bare TiN(100), W(CO)6 adsorbed, 1.16 nm² cell by transition-state theory on optB88-vdW//r²SCAN+rVV10 (remark: not checked against measurements) => Arrhenius activation energy of molecular desorption at 250 °C 1.32 eV, log10 of the molecular desorption rate constant in s⁻¹ at 150 °C 3.6, log10 of the molecular desorption rate constant in s⁻¹ at 250 °C 6.7, log10 of the molecular desorption rate constant in s⁻¹ at 350 °C 8.7, log10 of the molecular desorption rate constant in s⁻¹ at 450 °C 10.1